Simulation summary

monoclinic La6Si2Te3Se [C2/m, #12] by r2SCAN+rVV10 => colour CIELAB (L*) 61, colour CIELAB (a*) -1, colour CIELAB (b*) -2, colour CIELAB (C*) 2
rhombohedral YPt8Ag3 [R3m, #160] by r²SCAN => colour CIELAB (L*) 82, colour CIELAB (a*) -2, colour CIELAB (b*) 5, colour CIELAB (C*) 5
orthorhombic ScRu3Ga2 [Cmmm, #65] by r²SCAN => colour CIELAB (L*) 71, colour CIELAB (a*) 0.00, colour CIELAB (b*) -4, colour CIELAB (C*) 4
rhombohedral Mg4Ag3Bi [R-3m, #166] by r²SCAN => colour CIELAB (L*) 87, colour CIELAB (a*) -2, colour CIELAB (b*) 0.00, colour CIELAB (C*) 2
trigonal LaScPt2Ga2 [P-3m1, #164] by r²SCAN => colour CIELAB (L*) 70, colour CIELAB (a*) 9, colour CIELAB (b*) -1, colour CIELAB (C*) 9
orthorhombic Ca2Zn5Ga3 [Ibam, #72] by r²SCAN => colour CIELAB (L*) 78, colour CIELAB (a*) -1, colour CIELAB (b*) 0.00, colour CIELAB (C*) 1
La2Cu4Sn3Ge [P-4m2] by r²SCAN => colour CIELAB (L*) 77, colour CIELAB (a*) -1, colour CIELAB (b*) 2, colour CIELAB (C*) 2
tetragonal Ag2SnSbSe4 [I4/mmm, #139] by r2SCAN+rVV10 => colour CIELAB (L*) 80, colour CIELAB (a*) -1, colour CIELAB (b*) 4, colour CIELAB (C*) 4
orthorhombic Y2RuRhAl [Imm2, #44] by r²SCAN => colour CIELAB (L*) 75, colour CIELAB (a*) 3, colour CIELAB (b*) -3, colour CIELAB (C*) 4
tetragonal Mg5Rh4Zn [P4/mmm, #123] by r²SCAN => colour CIELAB (L*) 85, colour CIELAB (a*) -1, colour CIELAB (b*) 10, colour CIELAB (C*) 10
GdCr2Si2 [I4/mmm] by r²SCAN => colour CIELAB (L*) 76, colour CIELAB (a*) 3, colour CIELAB (b*) 5, colour CIELAB (C*) 6
hexagonal La3PdSn3Ge2 [P-62m, #189] by r²SCAN => colour CIELAB (L*) 78, colour CIELAB (a*) 3, colour CIELAB (b*) 1, colour CIELAB (C*) 3
Pd2ZrGe [Cmcm] by r²SCAN => colour CIELAB (L*) 78, colour CIELAB (a*) -3, colour CIELAB (b*) 4, colour CIELAB (C*) 5
orthorhombic Au5Zn2In [Cmmm, #65] by r²SCAN => colour CIELAB (L*) 89, colour CIELAB (a*) 0.00, colour CIELAB (b*) 4, colour CIELAB (C*) 4
tetragonal SrNi2P2 [I4/mmm, #139] by r²SCAN => colour CIELAB (L*) 70, colour CIELAB (a*) 8, colour CIELAB (b*) 14, colour CIELAB (C*) 16
ScZr2TaC4 [P2/m] by r²SCAN => colour CIELAB (L*) 72, colour CIELAB (a*) 1, colour CIELAB (b*) 3, colour CIELAB (C*) 4
CuIn5 [I4/mcm] by r²SCAN => colour CIELAB (L*) 94, colour CIELAB (a*) 0.00, colour CIELAB (b*) 0.00, colour CIELAB (C*) 0.00
hexagonal ZrBe2 [P6/mmm, #191] by r²SCAN => colour CIELAB (L*) 75, colour CIELAB (a*) 7, colour CIELAB (b*) 14, colour CIELAB (C*) 16
monoclinic Ca3Ga2Sn4 [C2/m, #12] by r²SCAN => colour CIELAB (L*) 79, colour CIELAB (a*) 0.00, colour CIELAB (b*) -5, colour CIELAB (C*) 5
Ir3Ga2S2 [R-3m] by r²SCAN => colour CIELAB (L*) 75, colour CIELAB (a*) 3, colour CIELAB (b*) 6, colour CIELAB (C*) 6
tetragonal Ti2MnCo [P4/mmm, #123] by r²SCAN => colour CIELAB (L*) 82, colour CIELAB (a*) 0.00, colour CIELAB (b*) 0.00, colour CIELAB (C*) 0.00
Li3YBi2 [P-3m1] by r²SCAN => colour CIELAB (L*) 71, colour CIELAB (a*) 5, colour CIELAB (b*) -1, colour CIELAB (C*) 5
monoclinic Y4PTeS2 [P2/m, #10] by r²SCAN => colour CIELAB (L*) 58, colour CIELAB (a*) 18, colour CIELAB (b*) 10, colour CIELAB (C*) 20
Rh6Ir2Cu [C2/m] by r²SCAN => colour CIELAB (L*) 91, colour CIELAB (a*) 0.00, colour CIELAB (b*) 2, colour CIELAB (C*) 2
ScVB3 [Cmcm] by r²SCAN => colour CIELAB (L*) 75, colour CIELAB (a*) 2, colour CIELAB (b*) -1, colour CIELAB (C*) 2
orthorhombic Ag6AuZn5 [Immm, #71] by r²SCAN => colour CIELAB (L*) 88, colour CIELAB (a*) 4, colour CIELAB (b*) 4, colour CIELAB (C*) 6
tetragonal Sc2MnAl [P4/mmm, #123] by r²SCAN => colour CIELAB (L*) 74, colour CIELAB (a*) -1, colour CIELAB (b*) 1, colour CIELAB (C*) 1
cubic La4RuZn [F-43m, #216] by r²SCAN => colour CIELAB (L*) 83, colour CIELAB (a*) 0.00, colour CIELAB (b*) 4, colour CIELAB (C*) 4
hexagonal Cu6GaGe [P-6m2, #187] by r²SCAN => colour CIELAB (L*) 83, colour CIELAB (a*) -8, colour CIELAB (b*) 7, colour CIELAB (C*) 10
tetragonal Ca2Pd2Cu4P5 [I4/mmm, #139] by r²SCAN => colour CIELAB (L*) 67, colour CIELAB (a*) -3, colour CIELAB (b*) -4, colour CIELAB (C*) 5
CeOs2Si2 [I4/mmm] by r²SCAN => colour CIELAB (L*) 73, colour CIELAB (a*) 1, colour CIELAB (b*) 1, colour CIELAB (C*) 2
cubic VRuIrAl [F-43m, #216] by r²SCAN => colour CIELAB (L*) 80, colour CIELAB (a*) 0.00, colour CIELAB (b*) 1, colour CIELAB (C*) 1